1. *CH₃N(CH)CH₃ → *CH₃N(C)CH₃ + *H over Rh(111): RPBE//rev-vdW-DF2 activation barrier from the adsorbed reactant 0.38 eV
2. bond scission in adsorbed N₂H₄ to give 2 NH₂* on Mo(111): rev-vdW-DF2 (remark: this method missed its lab check) activation barrier from the adsorbed reactant 0.26 eV, energy of the transition state relative to the gas-phase reactant -1.22 eV
3. *RuOF₄ → *RuOF₃ + *F over Ru(0001): RPBE//rev-vdW-DF2 activation barrier from the adsorbed reactant 0.14 eV, energy of the transition state relative to the gas-phase reactant -2.84 eV
4. CCCCC* → CCCC* + C* on Si-terminated tetragonal MoSi₂(112): r²SCAN+rVV10//rev-vdW-DF2 (remark: the same calculation in rev-vdW-DF2 missed its lab check; the surface itself rearranges) activation barrier from the adsorbed reactant 2.04 eV